Computed values

transition-state theory on rev-vdW-DF2//r²SCAN+rVV10 run on H-terminated Ge(111) (one H per surface Ge atom), etch step (*Ge)3Ge(OH) + H2O(g) → (*Ge)2Ge(OH)2 + *GeH (H2O breaking the Ge-Ge back bond), in-plane cell area of 1.25 nm² (remark: r2SCAN+rVV10 missed its lab check on barriers) finished: log₁₀[r(1 Torr, 25 °C)/s⁻¹] for reaction from the gas phase (r per free site) = -25.3, log₁₀[r(1 Torr, 250 °C)/s⁻¹] for reaction from the gas phase (r per free site) = -13.6, log₁₀[r(1 Torr, 600 °C)/s⁻¹] for reaction from the gas phase (r per free site) = -7.2, common logarithm of the rate coefficient in s⁻¹ for crossing the barrier from the adsorbed state at 25 °C = -20.5, common logarithm of the rate coefficient in s⁻¹ for crossing the barrier from the adsorbed state at 250 °C = -6.6, common logarithm of the rate coefficient in s⁻¹ for crossing the barrier from the adsorbed state at 600 °C = 0.9
transition-state theory on rev-vdW-DF2//r²SCAN+rVV10 run on α-cristobalite SiO2(101) with 4.9 single silanols per nm², reaction O-V(NMe2)3* + H2O → O-V(NMe2)2(OH)* + HNMe2 (co-reactant's ligand exchange; following O-H* + V(NMe2)4 → O-V(NMe2)3* + HNMe2; the grafted V is bonded to one O of the surface), 1.63 nm² cell (remark: r2SCAN+rVV10 missed its lab check on barriers; the products lie above the transition state; the reference surface isn't in its lowest form; the reference surface relaxed to a lower form) finished: log10 of the gas-surface reaction rate in s⁻¹ per free site at a reactant gas pressure of 1 Torr and 100 °C = 3.0, log10 of the gas-surface reaction rate in s⁻¹ per free site at a reactant gas pressure of 1 Torr and 200 °C = 2.6, log10 of the gas-surface reaction rate in s⁻¹ per free site at a reactant gas pressure of 1 Torr and 300 °C = 2.3, log10 of the gas-surface reaction rate in s⁻¹ per free site at a reactant gas pressure of 1 Torr and 400 °C = 2.1, log10 of the rate coefficient in s⁻¹ for crossing the barrier out of the adsorbed state at 100 °C = 8.2, log10 of the rate coefficient in s⁻¹ for crossing the barrier out of the adsorbed state at 200 °C = 9.0